DFT results

RPBE at r2SCAN's lattice run on theta-Al2O3, F–H complex (F(O)–H(i)), net charge 0, oxygen site of coordination number 3, defect symmetry C1 finished: d_min(H–Al) at the defect = 1.603 Å, average F–Al bond length over 2 bonds to the defect F = 1.902 Å